Calculated properties

r2SCAN+rVV10 gives InNbF8 (Cmmm) a mass density of 4.61 g/cc, a decomposition energy (negative if stable) of 88 meV atom⁻¹ and a crystal binding energy relative to isolated atoms of 4.72 eV atom⁻¹. r2SCAN+rVV10 gives TiRuS3 (P2_1/m) a mass density of 4.93 g/cc, a decomposition energy (negative if stable) of 19 meV atom⁻¹ and a crystal binding energy relative to isolated atoms of 5.32 eV atom⁻¹.